DFT results

DFT-r2SCAN run on DyKGe₂O₆ (space group C2/c, #15) finished: heat of formation = -2.46 eV/atom
DFT-r2SCAN run on Zn₃AuPt₂Y₃ (space group P6̄2m, #189) finished: resistivity–mean free path product along the worst axis = 21.3 ×10⁻¹⁶ Ω m²
DFT-r2SCAN run on GaCuIrMg (space group F4̄3m, #216) finished: ħω_p = 7.18 eV, root-mean-square Fermi velocity = 8.82 ×10⁵ m/s, λ × ρ_0 = 8.97 ×10⁻¹⁶ Ω m²
DFT-r2SCAN run on V2W5Mo (space group Pbam) finished: average volume per atom = 15.2 Å^3/atom
DFT-r2SCAN run on NiBa₂Si₃ (space group P6̄2m, #189) finished: ⟨V_Bader⟩(Ba) = 27.5 Å³, ⟨V_Bader⟩(Ni) = 15.3 Å³, ⟨V_Bader⟩(Si) = 25.5 Å³
DFT-r2SCAN run on FrPuO4 (space group P4/mmm) finished: spacing between the uppermost valence band and the next one of like spin = 0.20 eV
DFT-r2SCAN run on Y3Rh4Zn (space group R-3m) finished: ħω_p = 4.66 eV, root-mean-square Fermi velocity = 6.90 ×10⁵ m/s, λ × ρ_0 = 16.6 ×10⁻¹⁶ Ω m², lowest plasma frequency ω_p = 4.61 eV, plasma frequency along the direction where it is highest = 4.76 eV, resistivity–mean free path product along the best axis = 15.9 ×10⁻¹⁶ Ω m²
DFT-r2SCAN run on In₂Zn₃O₆ (space group P1, #1) finished: formation energy relative to the convex hull = 42 meV per atom, cohesive energy of the solid = 4.08 eV/atom, D_calc = 6.26 g/cm³